At the r2SCAN level, Hf₃ZrTi₂N₄ (Cm) shows a D(E) averaged from about 0.4 eV below to about 0.4 eV above E_F of 0.408 states/eV per atom and a mixing enthalpy with respect to C2/m Zr₂TiN₂ and C2/m Hf₂TiN₂ of -0.476 meV/atom. At the HSE06 level, a neutral Bi-on-Ga antisite in In6GaBi (P4/mmm) (32-atom cell) shows a D(E) averaged from about 0.4 eV below to about 0.4 eV above E_F of 0.442 states/eV per atom. According to HSE06, a tellurium-for-sulfur substitution in CaAg₂GaS₄ (I4̄2m) (substitution level 1/16) has a D(E) averaged from about 0.4 eV below to about 0.4 eV above E_F of 0.151 states/eV per atom. According to HSE06+D3(BJ), N substituting for S (next to 1 Ti) in Ti2Sn3S6Se4 (P-1) (1 in 12) has a D(E) averaged from about 0.4 eV below to about 0.4 eV above E_F of 0.170 states/eV per atom. According to PBEsol, Mn3C (Pnma) has a D(E) averaged from about 0.4 eV below to about 0.4 eV above E_F of 1.127 states/eV per atom. At the SOGGA level, Pt3Ni7 (Pmm2) shows a D(E) averaged from about 0.4 eV below to about 0.4 eV above E_F of 1.514 states/eV per atom, a DOS spin polarization near E_F of -48.17 % and a largest atomic spin magnetic moment of 0.680 Bohr magnetons. At the r²SCAN+SOC level, a niobium-for-silicon substitution in Mn5Si3-type Y₅Si₃ (substitution level 1/12) shows a D(E) averaged from about 0.4 eV below to about 0.4 eV above E_F of 0.633 states/eV per atom. At the r2SCAN level, a tin-for-tantalum substitution (11-fold site) in tetragonal pentatantalum trisilicide (doped with 10% tin) shows a D(E) averaged from about 0.4 eV below to about 0.4 eV above E_F of 0.365 states/eV per atom. At the r²SCAN+rVV10 level, Sc₂NbPt₉ (P4/mmm) shows a D(E) averaged from about 0.4 eV below to about 0.4 eV above E_F of 0.377 states/eV per atom. According to HSE06, a palladium-for-copper substitution in Pt₃AgCu₂Al₂ (Pmmm) (substitution level 1/8) has a D(E) averaged from about 0.4 eV below to about 0.4 eV above E_F of 0.188 states/eV per atom. At the MS-PBEl level, a zirconium-for-niobium substitution in NbVGe₂Sb₂ (P4mm) (substitution level 1/4) shows a D(E) averaged from about 0.4 eV below to about 0.4 eV above E_F of 0.314 states/eV per atom. At the r2SCAN level, a neutral molybdenum antisite on the niobium site in Nb₃Mo₅ (Im3̄m) (calculated in a cell of 32 atoms) shows a D(E) averaged from about 0.4 eV below to about 0.4 eV above E_F of 0.539 states/eV per atom.